{"formula": "Sc on top of BeTe(001)", "xc": "r²SCAN", "interfacial energy per unit area (γ_int) [J m⁻²]": -1.73}